DFT results

compound; symmetry; system; functional; remark; surface energy γ [J/m²]
tetragonal Ag2 Ba3 Mg1 (110) surface; #123; 11.4 Å film; HISS; doubtful: it includes the strain energy of another functional's geometry; 0.38
BaIrIn2; Cmcm; (110) surface, 8.2 Å film; PBEsol; -; 0.98
Ta4C2SbAs; P-6m2; (11-20) surface, 6.6 Å film; r2SCAN; -; 2.12
orthorhombic Pd1 Sn1 (110) surface; #62; 5.0 Å film; PET-MAD-S 1.6 (machine-learned potential); -; 1.03
Au2ZnGa2; P-3m1; (0001) surface, 10.5 Å film; r2SCAN; -; 0.61
tetragonal Ni1 Ru1 Sb2 Ti2 (110) surface; #122; 4.2 Å film; SevenNet-l3i5 (machine-learned potential); -; 1.10
TiRh5Ga4; P4/mmm; (110) surface, 8.3 Å film; r²SCAN+SOC; doubtful: it includes the strain energy of another functional's geometry; 1.58
Sc5SiS5; C2/m; (100) surface, 16.5 Å film; r2SCAN; -; 1.57
Ta4W3; Cm; (010) surface, 6.4 Å film; EAM (force field); -; 2.59
tetragonal Ge1 Sb2 Ti5 (101) surface; #140; 6.9 Å film; r²SCAN+D3(BJ)-ATM; doubtful: it includes the strain energy of another functional's geometry; 1.82
FeCo2Pt; P4mm; (110) surface, 5.6 Å film; PBEsol; -; 2.66
triclinic Mg1 O3 Ti1 (100) surface; #2; 10.0 Å film; MACE-MPA-0 (machine-learned potential); -; 0.86